Calculated properties

| Compound | Symmetry | System | Method | Theoretical min. direct gap [eV] |
|---|---|---|---|---|
| Ge₈SSe₇ | Cm, No. 8 | -2.25% strain applied along the [010] axis | DFT (LDA) | 0.737 |